[DFT-r2SCAN] (10-10) In3AsSb2 surface (P-3m1, #164), thickness t = 7.1 Å (remark: doubtful: it includes the strain energy of another functional's geometry): γ_surf = 0.4 J/m²
[WC] (010) GaAl2P3 surface (Imm2, #44), thickness t = 17.4 Å (remark: doubtful: it includes the strain energy of another functional's geometry): γ_surf = 1.0 J/m²
[DFT-r2SCAN] Ga2InN3 (P-3m1), (10-10) surface, 8.0 Å film (remark: doubtful: it includes the strain energy of another functional's geometry): γ_surf = 2.5 J/m²
[DFT (LDA)] (100) TiAl surface (P4/nmm, #129), thickness t = 8.4 Å (remark: doubtful: it includes the strain energy of another functional's geometry): γ_surf = 1.7 J/m²